Computed values

Q: What does LDA give for WZ GaAs?
A: The bulk modulus is 76 GPa.
Experimentally, GaAs (cubic, F-43m) has a bulk modulus of 75 GPa.

Task: estimate the r2SCAN result for ordered CsZnAs0.5P0.5 (P-6m2) (1:1 superlattice).
Answer: bulk modulus 36 GPa

Task: estimate the SevenNet-l3i5 (machine-learned potential) result for ordered Ba0.5Sr0.5AuP (Pmm2) (2:2 superlattice).
Answer: bulk modulus 53 GPa

Q: What does SevenNet-l3i5 (machine-learned potential) give for ordered Ta2.5Nb2.5Mn (Pmmm) (1:1 superlattice)?
A: The bulk modulus is 191 GPa.

Task: estimate the SevenNet-l3i5 (machine-learned potential) result for hcp Ag.
Answer: bulk modulus 92 GPa
In the lab, Ag (Fm-3m) shows a bulk modulus of 101 GPa.

Q: What does MACE-MPA-0 (machine-learned potential) give for Y2CuAgO4 (P-3m1) (2 + 2 superlattice)?
A: The bulk modulus is 105 GPa.

Task: estimate the MACE-MPA-0 (machine-learned potential) result for Ni3NbTa (P21/m) (2:2 superlattice).
Answer: bulk modulus 171 GPa

Task: estimate the PBEsol result for full-Heusler Co2FeGe.
Answer: bulk modulus 208 GPa

Q: What does SevenNet-0 (machine-learned potential) give for ordered CuIn0.5Ga0.5O2 (R-3m) (1:1 superlattice)?
A: The bulk modulus is 138 GPa.

Task: estimate the r2SCAN result for LaCoGa2Bi (P4/mmm).
Answer: bulk modulus 72 GPa

Task: estimate the SevenNet-0 (machine-learned potential) result for PtFeNb2Ta2 (Cmmm) (2:2 superlattice).
Answer: bulk modulus 229 GPa

Task: estimate the LDA result for ZnNi2Fe2Ta (Imm2) (1:1 superlattice) (remark: doubtful).
Answer: bulk modulus 258 GPa

Task: estimate the r2SCAN result for rock-salt InAs (Fm-3m).
Answer: bulk modulus 72 GPa
As measured, InAs (Fm-3m) has a bulk modulus of 40.6 GPa (6-coordinate, high-pressure phase).

Task: estimate the r2SCAN result for CsKBa2Sb2 (P-3m1) (1 + 1 superlattice).
Answer: bulk modulus 23 GPa

Task: estimate the PET-OMat-S (machine-learned potential) result for NbTaZrN (P4mm) (1:1 superlattice).
Answer: bulk modulus 188 GPa

Task: estimate the MACE-MPA-0 (machine-learned potential) result for Cu5Ti (Cmmm).
Answer: bulk modulus 128 GPa

Q: What does MACE-MPA-0 (machine-learned potential) give for InScO3 (R3c)?
A: The bulk modulus is 162 GPa.

Q: What does PET-OMAD-S (machine-learned potential) give for ordered Mg0.25Cd0.25Hg0.5Se (Pmm2)?
A: The bulk modulus is 49 GPa.

Q: What does r2SCAN give for ordered Ba0.5Sr0.5O (P-3m1) (2:2 superlattice)?
A: The bulk modulus is 82 GPa.

Q: What does PBEsol give for tetrataenite (FeNi)?
A: The bulk modulus is 206 GPa.

Q: What does MACE-MPA-0 (machine-learned potential) give for Ga2Zn2O5 (R3m)?
A: The bulk modulus is 155 GPa.

Task: estimate the MACE-MPA-0 (machine-learned potential) result for ordered RhSn0.5Si0.5S (P21) (2:2 superlattice).
Answer: bulk modulus 117 GPa

Task: estimate the PBEsol result for Ga2Pt4VZr (P-6m2) (1:1 superlattice).
Answer: bulk modulus 206 GPa

Q: What does HSE06 give for MoAs (I41md)?
A: The bulk modulus is 213 GPa.